Computed values

trigonal Au2Ni2In [P3m1] / PET-OMat-S (machine-learned potential) / average volume per atom: 16 Å3/atom
orthorhombic WMo3S8 [Imm2] / MACE-MPA-0+D3(BJ) (machine-learned potential) / average volume per atom: 18 Å3/atom
orthorhombic Pb3HfNb2O9 [Cmmm], at 6 gigapascals / DFT (PBEsol) / average volume per atom: 13 Å3/atom
orthorhombic CoIr3 [Pmmm] / MACE-MPA-0 (machine-learned potential) / average volume per atom: 14 Å3/atom